Calculated properties

Zr3HfCN3 (space group P4/mmm)
functional: rVV10
formation energy: -1.60 eV/atom

SrGeH6 (space group R-3m)
functional: HSE06
formation energy: -0.04 eV/atom

Ga3VO7 (space group R3m)
functional: RPA@r2SCAN
formation energy: -2.15 eV/atom

Ca2IrAlO6 (space group C2/m)
functional: r2SCAN
formation energy: -2.49 eV/atom

MnIr2Al (space group P4/mmm)
functional: r2SCAN
formation energy: -0.75 eV/atom

ZrSe5 (space group Cmcm)
functional: rev-vdW-DF2
formation energy: -0.71 eV/atom

Au2CuPbSe4 (space group I-42m)
functional: r2SCAN
remark: doubtful: it includes the strain energy of another functional's geometry
formation energy: -0.12 eV/atom

TiAu2Ga (space group P4/mmm)
functional: PBEsol
formation energy: -0.32 eV/atom

Y3In4Al2 (space group C2/m)
functional: HSE06
formation energy: -0.54 eV/atom

IrCr2SbO8 (space group Cmmm)
functional: r2SCAN
remark: doubtful
formation energy: -1.78 eV/atom

Na3PS4 (space group Pmn21)
functional: PBEsol
formation energy: -0.84 eV/atom

BaSrAl4S8 (space group C222)
functional: PET-MAD-S 1.6 (machine-learned potential)
formation energy: -1.74 eV/atom

ZrNiCuIn (space group F-43m)
functional: PET-OMat-S (machine-learned potential)
formation energy: -0.35 eV/atom

Fe14CoPb (space group Cmmm)
functional: PET-OMat-S (machine-learned potential)
formation energy: 0.14 eV/atom

Ta3Pt2Ni (space group P21/m)
functional: PBEsol
formation energy: -0.41 eV/atom

CaZn2S3 (space group C2/m)
functional: LDA
remark: doubtful: it includes the strain energy of another functional's geometry
formation energy: -1.16 eV/atom

SnIr3O8 (space group Immm)
functional: TM
remark: doubtful: it includes the strain energy of another functional's geometry
formation energy: -1.02 eV/atom

Sr4Pd2Au (space group R-3m)
functional: r2SCAN
formation energy: -0.56 eV/atom

WGaI6 (space group F-43m)
functional: PET-MAD-S 1.6 (machine-learned potential)
formation energy: -0.23 eV/atom

HfW4Se10 (space group P-3m1)
functional: r2SCAN+rVV10
formation energy: -0.52 eV/atom

Ba3SrZn3Cl14 (space group P31m)
functional: PBEsol
formation energy: -1.99 eV/atom

CI3F3Si (space group C2/m)
functional: rVV10
formation energy: -1.16 eV/atom

FeNiSe4 (space group P21/c)
functional: PBEsol
formation energy: -0.36 eV/atom

BiHBrI (space group P3m1)
functional: SevenNet-0+D3(BJ) (machine-learned potential)
formation energy: -0.45 eV/atom